DFT results

Crystal & Space group & Functional & E_form [eV per atom] \\
\hline
Mn5Ni4Be2Sb & P4/mmm & r2SCAN+rVV10 & -0.2 \\
Sc₂(CN₂)₃ & C2/m & r2SCAN+D4 & -0.9 \\
cesium rubidium chromium oxide Cs₂RbCrO₄ & Pmmn & r2SCAN+U & -2.0 \\
zirconium niobium beryllium boride ZrNbBe₂B₂ & P6₃/mmc & r2SCAN & -0.7 \\
cubic RbGeI₃ & - & r2SCAN & -0.9 \\
rubidium tantalum sulfide RbTaS₃ & Cmc2₁ & r2SCAN & -1.3 \\
TmB2C2 & P4/mbm & PBE & -0.4 \\
barium manganese sulfide Ba₃MnS₅ & P6₃/m & r2SCAN+rVV10 & -1.9 \\
Pt2Te3 & P-3m1 & optB86b-vdW & -0.2 \\
platinum antimonide Pt₂Sb & Cmc2₁ & r2SCAN & -0.2 \\
gallium hafnium chloride Ga₂HfCl₆ & P3̄1m & r2SCAN+rVV10 & -1.5 \\
Y3MgH4 & P-43m & r2SCAN & -0.4 \\
Ca3MoO6 & P21/c & r2SCAN & -2.9 \\
hafnium nickel silicide Hf₃Ni₂Si₃ & Cmcm & PBE & -0.9 \\
radium silver oxide Ra₂AgO₄ & I4/mmm & PBEsol & -1.6 \\
thallium tantalum fluoride TlTaF₆ & R3̄m & PBE & -3.0 \\